theta-Al2O3 (C2/m), -4.5% biaxial strain in the (001) plane
functional: LDA
CBM effective mass: 0.45 m0

YInGa4Al2N8 (Pm), -1.2% uniaxial strain along [100]
functional: LDA
CBM effective mass: 0.20 m0

orthorhombic Li$_2$AgCl$_3$ (Immm, #71), under biaxial strain of +1.6% in the (100) plane
functional: PBE
CBM effective mass: 0.44 m0

spinel Hf$_3$N$_4$
functional: LDA
CBM effective mass: 0.23 m0

trigonal AlBP$_2$ (P3m1, #156)
functional: LDA
CBM effective mass: 0.42 m0

Al2AsSb (Cm)
functional: mBJ
CBM effective mass: 0.17 m0

monoclinic ordered GeS$_{0.25}$Se$_{0.75}$ (Pm, #6)
functional: rev-vdW-DF2
CBM effective mass: 0.24 m0

tetragonal BaSrTi$_2$O$_6$ (P4/mmm, #123), uniaxially strained by +1% along [001]
functional: r2SCAN+D3(BJ)
CBM effective mass: 0.62 m0